La-doped HfO2/SiO2 on Si(001), Si dangling bond (backed by two Si and one O) with B in place of the Si (charge 0; 1.0 Å into the Si from the Si/SiO2 interface at the channel's lower face; nearest its centre are B at 0.0 Å, O at 1.4 Å and Si at 2.1 Å) in a stack; PBEsol on HSE06 geometries (remark: atoms' shifts narrowly missed their lab check; one small model of the interface); initial-state Si 2p binding-energy shift caused by the defect (one atom 3.7 Å from the defect's centre, the higher in value of 2 sorts there) 0.05 eV; initial-state Si 2p binding-energy shift caused by the defect (mean over 2 atoms 3.8 Å from the defect's centre) -0.06 eV; initial-state Si 2p binding-energy shift caused by the defect (one atom 3.9 Å from the defect's centre) 0.09 eV; initial-state Si 2p binding-energy shift caused by the defect (mean over 2 atoms 4.0 Å from the defect's centre) 0.04 eV; initial-state O 1s binding-energy shift caused by the defect (one atom 4.0 Å from the defect's centre) 0.13 eV; initial-state O 1s binding-energy shift caused by the defect (one atom 4.1 Å from the defect's centre) -0.03 eV
coherent epitaxial Si0.5Ge0.5 film on Si(001), interstitial H (charge +1; 8.3 Å into the Si0.5Ge0.5 from the interface; nearest its centre are H at 0.0 Å, Si at 1.6 Å and Ge at 1.7 Å) in a stack; PBEsol on HSE06 geometries (remark: atoms' shifts narrowly missed their lab check; one small model of the interface); initial-state Si 2p binding-energy shift caused by the defect (one atom 1.6 Å from the defect's centre) 0.66 eV; initial-state Ge 2p binding-energy shift caused by the defect (one atom 1.7 Å from the defect's centre) 0.83 eV; initial-state Ge 2p binding-energy shift caused by the defect (one atom 2.9 Å from the defect's centre) 0.26 eV; initial-state Si 2p binding-energy shift caused by the defect (mean over 2 atoms 3.0 Å from the defect's centre) 0.32 eV; initial-state Si 2p binding-energy shift caused by the defect (one atom 3.1 Å from the defect's centre) 0.30 eV; initial-state Si 2p binding-energy shift caused by the defect (one atom 3.2 Å from the defect's centre) 0.29 eV
SiO2-covered 4H-SiC(11-20), Si on C's site (charge +2; 2.6 Å into the 4H-SiC from the interface; nearest its centre are Si at 0.0 Å, C at 1.9 Å and C at 1.9 Å) in a stack; PBEsol on HSE06 geometries (remark: atoms' shifts narrowly missed their lab check; one small model of the interface; includes a wider rearrangement of the stack; atoms move off their sites); initial-state Si 2p binding-energy shift caused by the defect (mean over 2 atoms 3.0 Å from the defect's centre, the lower in value of 2 sorts there) 0.71 eV; initial-state Si 2p binding-energy shift caused by the defect (one atom 3.0 Å from the defect's centre, the higher in value of 2 sorts there) 2.63 eV; initial-state Si 2p binding-energy shift caused by the defect (one atom 3.1 Å from the defect's centre, the 3rd highest in value of 3 sorts there) 0.58 eV; initial-state Si 2p binding-energy shift caused by the defect (one atom 3.1 Å from the defect's centre, the 2nd highest in value of 3 sorts there) 0.64 eV; initial-state Si 2p binding-energy shift caused by the defect (one atom 3.1 Å from the defect's centre, the highest in value of 3 sorts there) 1.06 eV; initial-state Si 2p binding-energy shift caused by the defect (one atom 3.2 Å from the defect's centre) 1.51 eV
SiO2 on the (001) surface of Si0.5Ge0.5 constrained in plane to the silicon lattice, interstitial H (charge +1; 8.3 Å into the Si0.5Ge0.5 from the interface; nearest its centre are H at 0.0 Å, Si at 1.6 Å and Ge at 1.7 Å) in a stack; PBEsol on HSE06 geometries (remark: atoms' shifts narrowly missed their lab check; one small model of the interface; the alloy is an ordered stand-in); initial-state Si 2p binding-energy shift caused by the defect (one atom 1.6 Å from the defect's centre) 0.68 eV; initial-state Ge 2p binding-energy shift caused by the defect (one atom 1.7 Å from the defect's centre) 0.84 eV; initial-state Si 2p binding-energy shift caused by the defect (one atom 2.9 Å from the defect's centre) 0.28 eV; initial-state Ge 2p binding-energy shift caused by the defect (one atom 3.0 Å from the defect's centre) 0.36 eV; initial-state Si 2p binding-energy shift caused by the defect (one atom 3.1 Å from the defect's centre) 0.29 eV; initial-state Si 2p binding-energy shift caused by the defect (one atom 3.2 Å from the defect's centre) 0.33 eV
monoclinic HfO2(001) on amorphous SiO2, O vacancy (charge 0; 1.9 Å into the amorphous SiO2 from the interface; nearest its centre are Si at 1.4 Å, Si at 1.4 Å and O at 2.4 Å) in a stack; PBEsol on HSE06 geometries (remark: atoms' shifts narrowly missed their lab check; one small model of the interface); initial-state Si 2p binding-energy shift caused by the defect (one atom 3.7 Å from the defect's centre) 0.03 eV; initial-state Si 2p binding-energy shift caused by the defect (one atom 3.8 Å from the defect's centre) 0.12 eV; initial-state Si 2p binding-energy shift caused by the defect (one atom 3.9 Å from the defect's centre) 0.12 eV; initial-state O 1s binding-energy shift caused by the defect (one atom 4.1 Å from the defect's centre) 0.02 eV